Calculated properties

Nb3Mo3AlSn(21-31) surface in R3 | DFT-r2SCAN | surface formation energy 2.47 J/m^2
RbNbS3(100) surface in Cmc2_1 | DFT-r2SCAN | surface formation energy 0.14 J/m^2
Sc4ZrN5(110) surface in I4/mmm | DFT-r2SCAN | surface formation energy 1.44 J/m^2
Tc2Fe3Al3(001) surface in Immm | DFT-r2SCAN | surface formation energy 1.81 J/m^2
Pd5In3(201) surface in Pbam | DFT-r2SCAN | surface formation energy 1.11 J/m^2
hexagonal Laves phase MgIr2(20-21) surface | DFT-PBEsol | surface formation energy 2.16 J/m^2
Ti5InSb2 in I4/mcm, (101) surface | DFT-r2SCAN | surface formation energy 1.42 J/m^2
KN5(110) surface in Pnma | DFT-r2SCAN | surface formation energy 0.05 J/m^2
Rb3Se2S(11-20) surface in P-62m | r2SCAN+rVV10 | surface formation energy 0.29 J/m^2
ScGe2(130) surface in Cmcm | DFT (LDA) | surface formation energy 1.35 J/m^2
Sc6Zr2O(01-11) surface in P-3m1 | DFT-r2SCAN | surface formation energy 1.44 J/m^2
BaGeSi3O9(10-11) surface in P-6c2 | DFT-r2SCAN (remark: perhaps lowered by a distortion) | surface formation energy 1.48 J/m^2